DFT results

compound; case; theory; remark; result
(100) silicon substrate, originally bare with buckled dimers in a p(2×2) pattern, that has taken up 1.7 × 10¹⁴ H atoms cm⁻²; recoil ejection of SiH from the surface, outward momentum normal to the surface imparted to the entire SiH moiety, attached via 3 Si–Si bonds with its Si lying 1.38 Å beneath the topmost atom, 1.18 nm² simulation cell, 0 K; RPBE on r²SCAN geometries; the same calculation in r2SCAN missed its lab check on differences between elements' cohesive energies; single-point removal energy of neutral SiH with no geometry optimization 6.14 eV
monoclinic HfO2(-111) with a hydroxylated surface of 2.3 μ1-OH and 2.3 bridging OH per nm², in which 3.1 OH per nm² were replaced by Cl; recoil ejection of HfCl2 from the surface, HfCl2 kicked as a unit along the outward surface normal, shared ligands included, bound by 5 Hf-O and 3 Cl-Hf bonds, Hf 1.83 Å below the topmost atom, 1.31 nm² supercell, T = 0 K; r²SCAN+rVV10 on r²SCAN geometries; not checked against measurements; single-point removal energy of neutral HfCl2 with no geometry optimization 20.34 eV
clean TiN(100) after replacing N with 2 O at 11.2 nm⁻²; recoil ejection of TiO from the surface, outward normal recoil on the TiO moiety as a whole, bridging ligands shared with neighbours included, surface coordination 4 Ti-O/2 O-Ti, Ti 0.44 Å down from the highest atom, 0.71 nm² surface cell, 0 K; r²SCAN+rVV10 on r²SCAN geometries; not checked against measurements; single-point removal energy of neutral TiO with no geometry optimization 11.60 eV
hydroxylated α-Al2O3(0001), with 15.3 bridging OH per nm², then modified (added HF: 0.7 per nm²); recoil ejection of F from the surface, F atom 3.22 Å below the topmost atom, with 2 F-Al bonds to the surface, recoil along the outward surface normal, 1.37 nm² cell, 0 K; RPBE on r²SCAN geometries; not checked against measurements; unrelaxed removal energy of neutral F (all atoms fixed) 7.03 eV
(110)-oriented molybdenum with 1.2 × 10¹⁴ bromine atoms/cm² added to its bare surface; recoil ejection of MoBr from the surface, kick along the outward normal to the group MoBr as a whole with ligands that it shared with its neighbours, which has 10 Mo-Mo and 2 Br-Mo bonds to the surface and whose Mo lies 2.09 Å below the highest atom, 0.84 nm² cell at 0 K; RPBE on r²SCAN geometries; the same calculation in r2SCAN missed its lab check on differences between elements' cohesive energies; single-point removal energy of neutral MoBr with no geometry optimization 7.53 eV